Computed values

Compound	Space group	Case	Theory	Result
Ti6VRh5	No. 65	-	r2SCAN meta-GGA	density of states within about 0.4 eV of the Fermi level 0.850 states/eV per atom
Ti5Mo2C7	No. 166	Si_{C} (site 4 of 4), 4.76% Si doping	HSE06 hybrid DFT	density of states within about 0.4 eV of the Fermi level 0.227 states/eV per atom
Ti4C2AsP	P-6m2	neutral C-on-As antisite, 32-atom cell	r2SCAN meta-GGA	density of states within about 0.4 eV of the Fermi level 0.511 states/eV per atom
Rh3Ga5	No. 2	Cd_{Ga} (site 3 of 5), sublattice concentration 1/20	r2SCAN meta-GGA	density of states within about 0.4 eV of the Fermi level 0.249 states/eV per atom
Sr2Zn4GaSn3	No. 115	B_{i} (q = 0), supercell size: 30 atoms	TM	density of states within about 0.4 eV of the Fermi level 0.269 states/eV per atom
LaPo	No. 225	-	WC	density of states within about 0.4 eV of the Fermi level 0.818 states/eV per atom
RuCo	P3m1	Ir substituting for Co (site 3 of 5), 20% Ir	MN15-L	density of states within about 0.4 eV of the Fermi level 0.975 states/eV per atom; spin polarisation near the Fermi level -14.81 %; net spin moment of the cell 8.495 μB; largest spin moment on one atom 2.164 μB
Pd3PtGe2	No. 15	Bi_{Ge}, sublattice concentration 1/8	DFT (PBEsol)	density of states within about 0.4 eV of the Fermi level 0.293 states/eV per atom